First-principles data

[transition-state theory on HSE06-D3(BJ)//r²SCAN+rVV10] hydroxylated α-cristobalite SiO2(101) with 4.9 single silanols per nm², reaction O-H* + SiH2(NHtBu)2 → O-SiH2(NHtBu)* + tBuNH2 (first ligand exchange), cell cross-section 1.63 nm² parallel to the surface (remark: r2SCAN+rVV10 missed its lab check on barriers): log10 of the rate constant of crossing the barrier in s⁻¹ (from the adsorbed state, 100 °C) = 6.9, log10 of the rate constant of crossing the barrier in s⁻¹ (from the adsorbed state, 200 °C) = 8.1, log10 of the rate constant of crossing the barrier in s⁻¹ (from the adsorbed state, 300 °C) = 8.8, log10 of the rate constant of crossing the barrier in s⁻¹ (from the adsorbed state, 400 °C) = 9.3
[transition-state theory on HSE06-D3(BJ)//r²SCAN+rVV10] Br-terminated Si(001)-(2×1) except at the reaction site, reaction PH3(g) → PH2* + H* (dissociative adsorption) at the two atoms of one dimer (bare Si and bare Si), cell cross-section 2.36 nm² parallel to the surface (remark: r2SCAN+rVV10 missed its lab check on barriers): log10 of the rate constant of crossing the barrier in s⁻¹ (from the adsorbed state, 400 °C) = 7.7, log10 of the rate constant of crossing the barrier in s⁻¹ (from the adsorbed state, 600 °C) = 8.8, log10 of the rate constant of crossing the barrier in s⁻¹ (from the adsorbed state, 800 °C) = 9.5, log10 of the rate constant of crossing the barrier in s⁻¹ (from the adsorbed state, 1000 °C) = 10.0
[transition-state theory on RPBE//r²SCAN+rVV10] Ge(100)-(2×1):Cl with one Cl on each dimer atom, etch step (*Ge)GeCl3 + *Ge-Cl → *Ge-*Ge + GeCl4(g), where the two that stay were already bonded before the step (GeCl4 leaving, with a neighbour's Cl; once the site has reacted with 2 HCl), simulation cell with a 1.28 nm² cross-section parallel to the surface (remark: r2SCAN+rVV10 missed its lab check on barriers; includes the strain of a crowded layer): log10 of the rate constant of crossing the barrier in s⁻¹ (25 °C) = 7.2, log10 of the rate constant of crossing the barrier in s⁻¹ (250 °C) = 9.9, log10 of the rate constant of crossing the barrier in s⁻¹ (600 °C) = 11.4
[transition-state theory on HSE06-D3(BJ)//r²SCAN+rVV10 with a CCSD(T) cluster correction] otherwise H-saturated Si(110), reaction Ge2H6(g) → GeH3* + GeH3* (dissociative adsorption; GeH3 goes to the Si atom and GeH3 to the Ge atom) at two bonded surface atoms (bare Si and bare Ge), cell cross-section 1.25 nm² parallel to the surface (remark: r2SCAN+rVV10 missed its lab check on barriers): log10 of the rate constant of crossing the barrier in s⁻¹ (from the adsorbed state, 800 °C) = 9.5, log10 of the rate constant of crossing the barrier in s⁻¹ (from the adsorbed state, 1000 °C) = 9.9